DFT results

Na2Cu2Si4O11 (P-1, triclinic), (01-1) slab, terminated by Cu over NaO, from the bulk band edges
functional: HSE06
electron affinity χ: 2.6 eV

Sr5Cu2O8 (I4/mmm, tetragonal), (100) slab, terminated by Sr2O2 over Sr2O2, from the bulk band edges
functional: r2SCAN
electron affinity χ: 2.7 eV